DFT results

## triclinic Nb4O12V (space group P1, no. 1)
PBEsol+DMFT results
largest persistent d-electron local moment in the paramagnet: 0.988 μB
largest instantaneous d-shell moment m_inst: 1.563 μB

## rhombohedral Al3Co3Ni (space group R3m, no. 160), Ru_Co defect (site 1 of 3), 8.33% Ru substitution
PBEsol+DMFT results
largest persistent d-electron local moment in the paramagnet: 0.752 μB
largest instantaneous d-shell moment m_inst: 1.564 μB

## tetragonal MgNi4Pt4 (space group I4/mmm, no. 139)
PBEsol+DMFT results
largest persistent d-electron local moment in the paramagnet: 0.287 μB
largest instantaneous d-shell moment m_inst: 1.036 μB
quasiparticle mass enhancement: 1.716

## monoclinic As4Co4Fe2MnTa (space group Pm, no. 6)
PBEsol+DMFT results
largest persistent d-electron local moment in the paramagnet: 3.274 μB
largest instantaneous d-shell moment m_inst: 3.483 μB

## orthorhombic FeNi8Pd6Pt (space group Cmmm, no. 65)
PBEsol+DMFT results
largest persistent d-electron local moment in the paramagnet: 2.888 μB
largest instantaneous d-shell moment m_inst: 3.005 μB

## FeNi5Pt8In2 (space group Fmmm)
PBEsol+DMFT results
largest persistent d-electron local moment in the paramagnet: 2.851 μB
largest instantaneous d-shell moment m_inst: 3.008 μB

## orthorhombic Co3Cu3Ti2 (space group Fmmm, no. 69)
PBEsol+DMFT results
largest persistent d-electron local moment in the paramagnet: 0.089 μB
largest instantaneous d-shell moment m_inst: 1.625 μB
quasiparticle mass enhancement: 1.203

## LaCoAs2 (space group I4/mmm), neutral Co vacancy, 32-atom cell
PBEsol+DMFT results
largest persistent d-electron local moment in the paramagnet: 0.529 μB
largest instantaneous d-shell moment m_inst: 1.475 μB

## MnB4 (space group Pnnm), (010) surface, 10.7 Å film
PBEsol+DMFT results
largest persistent d-electron local moment in the paramagnet: 0.451 μB
largest instantaneous d-shell moment m_inst: 1.943 μB
quasiparticle mass enhancement: 1.580

## rhombohedral CrHf4N5 (space group R-3m, no. 166)
PBEsol+DMFT results
largest persistent d-electron local moment in the paramagnet: 2.231 μB
largest instantaneous d-shell moment m_inst: 2.628 μB

## tetragonal FeMn3Ni2 (space group P4/mmm, no. 123)
PBEsol+DMFT results
largest persistent d-electron local moment in the paramagnet: 3.496 μB
largest instantaneous d-shell moment m_inst: 3.660 μB

## triclinic cobalt pyroborate (Co2B2O5) (space group P-1, no. 2)
PBEsol+DMFT results
largest persistent d-electron local moment in the paramagnet: 2.895 μB
largest instantaneous d-shell moment m_inst: 2.914 μB

## hexagonal MoNi3Pt3 (space group P6_3/m, no. 176)
PBEsol+DMFT results
largest persistent d-electron local moment in the paramagnet: 0.141 μB
largest instantaneous d-shell moment m_inst: 1.800 μB

## tetragonal Heusler MnRh2Sb, Fe_Mn defect, 1-in-8 replacement
PBEsol+DMFT results
largest persistent d-electron local moment in the paramagnet: 3.842 μB
largest instantaneous d-shell moment m_inst: 3.947 μB

## tetragonal HfRhScZn (space group P4mm, no. 99), (110) surface, slab thickness = 4.6 Å
PBEsol+DMFT results
largest persistent d-electron local moment in the paramagnet: 0.016 μB
largest instantaneous d-shell moment m_inst: 1.213 μB
quasiparticle mass enhancement: 1.013

## La2MnIr3 (space group R-3m)
PBEsol+DMFT results
largest persistent d-electron local moment in the paramagnet: 3.389 μB
largest instantaneous d-shell moment m_inst: 3.599 μB